First-principles data

1. ZnTa3N (Cmcm, orthorhombic): r2SCAN meta-GGA net magnetization 0.00 μ_B/atom
2. Ag3InP2O8 (C2/m, monoclinic): r2SCAN meta-GGA net magnetization 0.00 μ_B/atom
3. ordered Hf0.5Zr1.5N (Amm2, orthorhombic): r2SCAN+rVV10 net magnetization 0.00 μ_B/atom
4. Ca3Al8RhO16 (Cm): r2SCAN meta-GGA (remark: the magnetic order is undecided) net magnetization 0.11 μ_B/atom
5. Pb3Li8 (R-3m, rhombohedral): r2SCAN meta-GGA net magnetization 0.00 μ_B/atom
6. AlY4Se3 (Pm-3m, cubic): r2SCAN meta-GGA net magnetization 0.00 μ_B/atom
7. Sc5AgS8 (F-43m, cubic): r2SCAN meta-GGA net magnetization 0.00 μ_B/atom
8. Sn4Ag4Ho3 (Immm, orthorhombic): r2SCAN meta-GGA (remark: 4f moments left out) net magnetization 0.00 μ_B/atom
9. PbTb2Te (I4_1/amd, tetragonal): r2SCAN+rVV10 (remark: 4f moments left out) net magnetization 0.00 μ_B/atom
10. Ca6Pd5 (I4/mmm): r2SCAN meta-GGA net magnetization 0.00 μ_B/atom
11. Sc15W16MoN48 (P1): r2SCAN meta-GGA net magnetization 0.00 μ_B/atom
12. BiSc15Mo8O48 (Fmm2): HSEsol net magnetization 0.00 μ_B/atom